DFT results

We ran r2SCAN on a neutral Hg vacancy in KHg2 in Imma (24-atom cell, K-rich) and found that its formation energy is 0.0 eV. We ran PBE on a neutral Pt vacancy (V_{Pt}) in Pt (27 atoms per supercell) and found that its avg. 1NN radial relaxation around the defect (+ outward, − inward) is -0.062 Å and its maximum atomic displacement in the host lattice is 0.062 Å. When PbFe2S3 (lead iron sulfide) in Cmcm, no. 63 is calculated with SevenNet-0 (machine-learned potential) (remark: doubtful: it relaxed to a cell whose proportions differ from the given one's by over 8%), the G_VRH is 11.99 GPa, the E_VRH is 30.22 GPa, the frequency of the highest optical mode at Γ in the computed cell is 382.6 1/cm, the isotropic Poisson ratio (VRH) is 0.260, the longitudinal wave velocity of the polycrystalline aggregate is 2.603 km s⁻¹ and the transverse acoustic velocity v_T in polycrystalline form is 1.482 km s⁻¹. When HfSnS4 in C2/m is calculated with PBE, the electronic DOS in a window of about ±0.4 eV centered on the Fermi energy is 0.109 states/eV per atom. When Cr substituting for Fe in Co2FeAl in Fm-3m (1 in 8) is calculated with PBEsol, the electronic DOS in a window of about ±0.4 eV centered on the Fermi energy is 0.514 states/eV per atom, the net spin magnetic moment per cell is 37.68 Bohr magnetons and the maximum local spin moment is 2.704 Bohr magnetons. When the (001) surface of rock-salt ScN in Fm-3m (9.0 Å film) is calculated with PBEsol, the surface energy per unit area is 1.5 J m⁻². When GeHf3Si2N8 in Pm, no. 6 is calculated with PBEsol, the electron band mass is 0.48 m_0. We ran r2SCAN on a Bi-on-W substitution (Bi_{W}) in NbW2MoSe8 (niobium tungsten molybdenum selenide) in P-6m2, no. 187 (Bi doping level: 25%) and found that its electronic DOS in a window of about ±0.4 eV centered on the Fermi energy is 0.293 states/eV per atom.